First-principles data

rhombohedral Y$_5$Zr$_3$N$_8$ (R$\bar{3}$m), neutral N-site vacancy (next to 4 Y and 2 Zr), 32-atom supercell, referenced to the pure elements
functional: HSE06
remark: doubtful: it includes the strain energy of another functional's geometry
defect formation enthalpy ΔH$_f$: 4.1 eV

TiAg, film with its surfaces parallel to the (101) planes, thickness ≈ 14 Å
functional: PBEsol
cell parameter a: 2.867 Å
unit cell dimension b: 8.572 Å
average nearest-neighbour interatomic distance: 2.792 Å
thickness d from the bottommost to the topmost atom: 12.76 Å

Sc4Rh5In (P4/mmm), (110) surface, 6.8 Å film
functional: PBEsol
work function Φ: 4.3 eV

tetragonal Ni$_7$As$_2$Te (I4/mmm)
functional: PET-OMat-S (machine-learned potential)
E$_f$: -0.1 eV/atom

orthorhombic Pb$_2$SSe (Pmn2$_1$), (100) surface, thickness t = 8.6 Å
functional: r2SCAN
ionization energy: 4.7 eV

tetragonal IrAu$_8$ (I4/mmm), (110) surface, thickness t = 18.2 Å
functional: BEEF-vdW
work function Φ: 5.3 eV

cubic Nb$_6$RuIn (Pm$\bar{3}$), Cu replacing Ru, 1 of 4 replaced
functional: PBEsol
substitution energy: 1.4 eV

Cu3N (Pm-3m), Co substituting for Cu, 1 in 24
functional: WC
total magnetization of the cell: 2.002 μ_B
largest atomic spin magnetic moment: 1.558 μ_B

tetragonal BaZn$_2$Ga$_6$ (P4/mmm)
functional: LDA
remark: doubtful
density of states within about 0.4 eV of the Fermi energy: 0.347 states/eV per atom

monoclinic Au$_2$CuSn$_4$ (C2/m)
functional: r²SCAN+D3(BJ)-ATM
density of states within about 0.4 eV of the Fermi energy: 0.366 states/eV per atom

Fe5Ni7 (C2/m), (100) surface, 5.3 Å film
functional: r2SCAN
density of states within about 0.2 eV of the Fermi energy: 0.933 states/eV per atom
spin polarization near the Fermi level: -64.01 %
largest atomic spin magnetic moment: 3.252 μ_B

stannite-type Cu2GeS4Zn, Cr on the Ge site, on 1 of 5 sublattice sites
functional: PBEsol+DMFT
maximum dynamically screened moment of a d shell in the paramagnetic state: 2.439 μ_B
max. instantaneous d moment: 2.835 μ_B

Nb2CN (Cmc21), (110) surface, 4.1 Å film
functional: MS-B86bl
density of states within about 0.2 eV of the Fermi energy: 0.605 states/eV per atom

rhombohedral Ba$_3$Si$_2$GeO$_9$ (R$\bar{3}$m)
functional: GW (G₀W₀@r²SCAN)
calculated energy gap: 5.8 eV

monoclinic Ca$_2$PdRh$_3$Ge$_2$P$_2$ (C2)
functional: MACE-MPA-0 (machine-learned potential)
bulk modulus B$_0$: 92 GPa

wurtzite CdTe (P63mc), Ge substituting for Te, 5.56% Ge
functional: r2SCAN
cell parameter a: 4.586 Å
lattice parameter c: 7.655 Å
mean distance between the dopant and its 4 nearest neighbours: 2.646 Å
per-atom volume change ΔV/V$_0$: -1.198 %

hexagonal Ag$_3$Te (P6$_3$/mmc), (10$\bar{1}$0) surface, thickness t = 10.7 Å
functional: optB86b-vdW
remark: doubtful: it includes the strain energy of another functional's geometry
γ$_{surf}$: 0.5 J/m2

orthorhombic SrMgZn$_2$F$_8$ (Cmmm)
functional: PBEsol
electron effective mass: 0.51 m_e

Cr$_3$Co, film with its surfaces parallel to the (001) planes, thickness ≈ 8 Å, indexed as {110} in the underlying cubic cell, Cu substituted for the outermost Co
functional: LDA
remark: doubtful
magnetic moment: 0.6 μB/atom

tetragonal Mg$_2$HgZnS$_4$ (I$\bar{4}$2m), (100) surface, thickness t = 11.3 Å
functional: PET-OMat-S+D3(BJ) (machine-learned potential)
γ$_{surf}$: 1.1 J/m2

hexagonal La$_3$Rh$_2$CuIn$_3$ (P$\bar{6}$2m), (10$\bar{1}$0) surface, thickness t = 6.5 Å
functional: vdW-DF2
density of states within about 0.2 eV of the Fermi energy: 0.768 states/eV per atom

PdNi$_4$, film with its surfaces parallel to the (110) planes, thickness ≈ 8 Å, indexed as {210} in the underlying cubic cell, Co substituted for the outermost Ni
functional: LDA
calculated energy gap: 0.0 eV

tetragonal Y$_2$MnAsO$_8$ (I$\bar{4}$m2), neutral O-site vacancy (next to 1 As), 36-atom supercell
functional: r²SCAN+rVV10
calculated largest energy gap near the Fermi level: 1.466 eV
calculated HOMO-LUMO gap: 1.466 eV

SrNiGe2 (Cmcm), (001) surface, 4.2 Å film
functional: N12
density of states within about 0.2 eV of the Fermi energy: 0.762 states/eV per atom

Ta3Mo (Fm-3m)
functional: r2SCAN
volume: 17 Å3/atom

hexagonal Ti$_4$AlSiC$_2$ (P$\bar{6}$m2)
functional: HSE06
remark: doubtful: it includes the strain energy of another functional's geometry
E$_f$: -0.9 eV/atom

CaLa2Ru (C2/m)
functional: PBEsol
volume: 30 Å3/atom

Ag5CuSn2 (Fmm2), Au substituting for Ag (site 2 of 5), 1 in 20
functional: SG4
density of states within about 0.4 eV of the Fermi energy: 0.277 states/eV per atom

PtNi2Si3 (R3m), (11-20) surface, 3.7 Å film
functional: r2SCAN
remark: doubtful: the cells may differ in a second way, such as a distortion that only some of them made, so their differences needn't come from the stated change
separation of the film's two opposite outermost atomic planes: 2.570 Å

Mn3N, (11-20) film, about 8 Å thick, with Fe for the outermost Mn
functional: r2SCAN
remark: doubtful
density of states within about 0.2 eV of the Fermi energy: 0.642 states/eV per atom
spin polarization near the Fermi level: -3.77 %
largest atomic spin magnetic moment: 2.925 μ_B

Ni3GeSi, (11-20) film, about 8 Å thick (on the ordered crystal's own axes), with Ti for the outermost Ge
functional: HSEsol
work function Φ: 5.0 eV

monoclinic Ca$_2$Pd$_3$Sb$_2$ (C2/m), (100) surface, thickness t = 5.0 Å
functional: PBEsol
γ$_{surf}$: 0.8 J/m2